First-principles data

## NbTaLiNaO₆ (R3, rhombohedral)
RPBE results
calculated band gap: 4.18 eV